r2SCAN+rVV10 predicts that wurtzite GaN containing 33.3 at.% lutetium relative to total cations ((0001) film, equibiaxial strain -2%, one SQS realization (Ga32Lu16N48), single polarization domain) (remark: this method missed its lab check) has a piezoelectric constant d33,f of a clamped film (along its normal) of 4.38 pm/V.